| formula | space group | method | conduction-band effective mass [m0] |
|---|---|---|---|
| CoZnMg6O8 | P4/mmm | r²SCAN+U | 45.00 |